First-principles data

formula	symmetry	system	functional	median mean free path of heat-carrying phonons [nm]	median group velocity of heat-carrying phonons [km s⁻¹]	median heat-carrier lifetime [ps]
double perovskite Y2NiRuO6	-	calculated at 300 K	r2SCAN+U	47	3.2	11
Ba2InO3Br	P4/nmm	at 300 K	r²SCAN	12	2.0	5.9